Simulation summary

RbKAu6S4 [Cm], -2.25% uniaxial strain along [001], other dimensions held; PBE; hole effective mass mh* harmonically averaged over directions 1.473 mₑ; strain energy per atom 1.106 meV/atom; uniaxial stress (tension positive) -0.499 GPa